{"formula": "low-density non-crystalline InGaZnO4 (mass density 5.24 g/cm³)", "case": "O atom (bonded to 2 Ga and 1 Zn; 2.99 Å from the defect) at an O vacancy holding two H (charge +2; as one H on metal and a hydroxyl; the missing O was bonded to 2 In and 2 Zn; nearest metals In at 2.0 Å, In at 2.2 Å, Zn at 2.2 Å, Zn at 2.3 Å and Ga at 3.4 Å)", "xc": "HSE06 on r2SCAN geometries", "remark": "such values missed their lab check; a learned potential made the glass", "quadrupole coupling C_Q of ¹⁷O [MHz]": 4.19}